First-principles data

PBEsol run on LaCuOSe (space group P4/nmm), -2% uniaxial strain along [100] finished: energy relative to the unstrained cell = 3.218 meV/atom, uniaxial stress, positive in tension = -2.848 GPa
PET-MAD-S 1.6 (machine-learned potential) run on L11 CuNi (space group R-3m), -2.4% uniaxial strain along [1-100], other dimensions held finished: energy relative to the unstrained cell = 6.751 meV/atom, uniaxial stress, positive in tension = -8.651 GPa
LAK run on NbPb2ScO6 (space group Amm2), +1% biaxial strain in the (001) plane finished: energy relative to the unstrained cell = 1.946 meV/atom, mean in-plane stress, positive in tension = 2.398 GPa
MACE-MPA-0 (machine-learned potential) run on Al5Cu3 (space group Pm), +2% uniaxial strain along [100], other dimensions held finished: energy relative to the unstrained cell = 2.462 meV/atom, uniaxial stress, positive in tension = 2.657 GPa
revPBE run on Cd2SeS (space group Pmn2_1), +1% biaxial strain in the (001) plane finished: energy relative to the unstrained cell = 0.667 meV/atom, mean in-plane stress, positive in tension = 0.386 GPa
CHGNet 0.3.0+D3(BJ) (machine-learned potential) run on zirconium tetraiodide (ZrI4) (space group P-43m), +1% biaxial strain in the (001) plane finished: energy relative to the unstrained cell = 0.335 meV/atom, mean in-plane stress, positive in tension = 0.124 GPa
MACE-MPA-0 (machine-learned potential) run on Nb8C3N5 (space group Amm2), +2.25% uniaxial strain along [010], other dimensions held finished: energy relative to the unstrained cell = 9.987 meV/atom, uniaxial stress, positive in tension = 12.46 GPa
PBEsol run on germanium selenide (GeSe), freestanding sheet, +1.5% biaxial strain in its plane finished: energy relative to the unstrained cell = 3.192 meV/atom, mean in-plane stress, positive in tension = 0.951 N/m